DFT results

| Formula | Symmetry | System | Method | Strain energy per atom [meV/atom] | Mean biaxial stress (tension positive) [GPa] |
|---|---|---|---|---|---|
| Mn5Si3 | P6_3/mcm, no. 193 | -1% biaxial strain in the (0001) plane | r²SCAN | 4.054 | -5.627 |
| Ag2HgSiS4 | Pmn21 | -1.5% biaxial strain in the (001) plane | MACE-MPA-0 (machine-learned potential) | 2.555 | -1.178 |